DFT results

## elpasolite Cs2NaYCl6, point defect Va_Cl[0], vs. pure elements, 30 atoms/cell
MACE-MPA-0 (machine-learned potential) results
ΔE_f: 3.60 eV

## Hf4Mn3Ir (#47)
HISS results
remark: doubtful: the cells may be in different spin or electronic states, so their differences needn't come from the stated change
total magnetic moment per atom: 0.13 Bohr magnetons per atom

## MgCo (Fd-3m), neutral N interstitial, 24-atom cell, Mg-rich
GGA-PBEsol results
ΔE_f: -0.40 eV

## (11-20)-oriented Pt4Cu3Al3 surface (#156), slab thickness = 8.3 Å
r²SCAN results
theoretical E_gap: 0.00 eV

## Ta3W3Si2Ge (P-62m)
r2SCAN-L results
theoretical E_gap: 0.00 eV

## Sc2In3 (#83), point defect Va_In[0] (next to 8 In and 4 Sc), 30-site supercell, μ_Sc at the Sc-rich limit
HSE results
remark: doubtful: it includes the strain energy of another functional's geometry
ΔE_f: -0.13 eV

## Ce4Cu4O4Te3S (#107)
GGA-PBEsol results
ΔE_f: -1.83 eV/atom

## Mg3HfAu4 (P4/mmm)
GGA-PBEsol results
min. optical phonon freq. at Γ (imag. as negative): 45.36 cm^-1

## Mg6GaO8 (#225), point defect Mg_i[0], vs. pure elements, 30 atoms/cell
HSE results
remark: doubtful: it includes the strain energy of another functional's geometry
ΔE_f: -9.83 eV

## InGa4As4Sb (Imm2)
r²SCAN results
volume per atom: 25.0 Å³/atom

## (10-10)-oriented Sc4RhPd2Ag surface (#166), slab thickness = 5.3 Å
GGA-PBEsol results
WF: 3.44 eV

## Ca2Rh4Sn3Sb (#115), point defect Va_Sn[0] (4-fold site), vs. pure elements, 30 atoms/cell
PET-OMat-S (machine-learned potential) results
ΔE_f: 1.52 eV

## ordered Hf0.75Ti0.25N (#12), point defect C_N (site 1 of 5), 1 of 24 replaced
HSEsol results
DOS within ~0.4 eV of E_F: 0.289 states/eV per atom

## LaPt3B (#99)
r2SCAN+SOC results
DOS within ~0.4 eV of E_F: 0.172 states/eV per atom

## MoWNi4Si6 (#6)
optPBE-vdW results
ΔE_f: -0.35 eV/atom

## Nb2Co3Cu (#166), point defect Co_Nb[0], 24-atom supercell
GGA-PBEsol results
DOS within ~0.4 eV of E_F: 1.330 states/eV per atom
spin polarization around the Fermi energy: -7.38 %
total magnetic moment per cell: 4.025 μB
highest spin moment of any atom: 1.115 μB

## (0001)-oriented Pd3Zn2Al2 surface (#166), slab thickness = 13.6 Å
GGA-PBEsol results
DOS within ~0.2 eV of E_F: 0.348 states/eV per atom

## LaVO4 (#14), point defect Sn_V, 1 of 4 replaced
GGA-PBEsol results
total magnetic moment per cell: 1 μB
highest spin moment of any atom: 0.523 μB

## Sr3Zn3Si2Ge (#155)
HSE results
DOS within ~0.4 eV of E_F: 0.243 states/eV per atom
G_H: 38.00 GPa
VRH-averaged elastic modulus E: 91.10 GPa
ω_max(Γ) of the simulation cell: 307.9 cm^-1
excess enthalpy over a mechanical mixture of P-6m2 SrZnSi and P-6m2 SrZnGe: -0.105 meV/atom
ν_H: 0.199

## LN-type ZnTiO3, point defect C_Zn, 1 of 8 replaced
r²SCAN results
theoretical highest occupied to lowest unoccupied eigenvalue gap: 0.000 eV

## (100)-oriented TiTaCu surface (#129), slab thickness = 8.0 Å
optB88-vdW results
WF: 3.80 eV

## PdAu4Al (Amm2), (010) surface, 6.0 Å film
HSE results
remark: doubtful
DOS within ~0.2 eV of E_F: 0.198 states/eV per atom

## K2Cd2STe2 (#12)
r²SCAN results
m_e*: 0.22 m_0

## Mg3MnN3 (#147), point defect Mg_i[0], vs. pure elements, 42 atoms/cell
r²SCAN results
ΔE_f: 2.52 eV